Simulation summary

F_O defect in amorphous InGaZnO4 with a low mass density of 5.24 g cm⁻³, on O site, pre-defect bond distances to Ga/Zn/In = 1.83/1.98/2.05 Å | HISS (remark: a learned potential made the glass; not checked against measurements; one site in one model; includes a lasting rearrangement of the glass) | transition level below conduction band (+1/-1): 0.08 eV